dried amorphous SiO2, with strained, exposed Si and 1.4 free OH per nm², O atom (in C3H9HfO3; bonded to C and Hf; accepting an H bond from O; one of 2 alike) of reacted Hf(OMe)4 (split into C3H9HfO3 (on O and Si) and CH3O (on Si)), coverage 0.69 per nm² | r²SCAN ΔSCF on r²SCAN+rVV10 geometries (remark: its lab check passed, but had no case like this; one small patch, and a learned potential made the glass; the surface is metastable, as it has a lower form; other products may be lower) | O 1s XPS binding energy referred to the vacuum level of the surface before adsorption and calibrated to a single measured peak: 536.57 eV | oxygen 1s core-electron binding energy shift (ΔCEBE) from the same level in the substrate: -1.60 eV | initial-state component of the O 1s binding energy shift with respect to the substrate line: -1.04 eV | final-state contribution to the O 1s core-level shift relative to the substrate peak: -0.56 eV
hydroxylated α-Al2O3(0001) termination with 15.3 μ-OH/nm², surface O atom (bonded to H and 2 Al, and to Si of the adsorbate; donating 2 H bonds to O; 0.1 Å above the adsorbate-free surface's top heavy atom; one of 2 alike) beside the adsorbed product of the step O-H* + Si2Cl6 → O-Si(SiCl3)Cl2* + HCl (SiCl3 = trichlorosilyl), areal coverage of 0.73 per square nanometer | HSE06 ΔSCF on r²SCAN+rVV10 geometries (remark: its lab check passed, but had no case like this; the product may have lower forms) | O 1s XPS binding energy referred to the vacuum level of the surface before adsorption and calibrated to a single measured peak: 536.31 eV | oxygen 1s core-electron binding energy shift (ΔCEBE) from the same level in the substrate: 2.15 eV
Si(100)-(2×1), with one Cl on each dimer atom, O atom (in C3H6O; bonded to C, and to Si of the surface) of reacted acetone (inserted into a surface Si-Si bond), coverage 0.85 per nm² | HSE06 ΔSCF on r²SCAN+rVV10 geometries (remark: other products may be lower) | O 1s XPS binding energy referred to the vacuum level of the surface before adsorption and calibrated to a single measured peak: 537.11 eV
bare monoclinic HfO2(-111), O atom (bonded to H and C, and to Hf of the surface; donating an H bond to O) of intact adsorbed MeOH, coverage 0.76 per nm² | HSE06 ΔSCF on r²SCAN+rVV10 geometries (remark: its lab check passed, but had no case like this) | O 1s XPS binding energy referred to the vacuum level of the surface before adsorption and calibrated to a single measured peak: 537.88 eV | oxygen 1s core-electron binding energy shift (ΔCEBE) from the same level in the substrate: 2.39 eV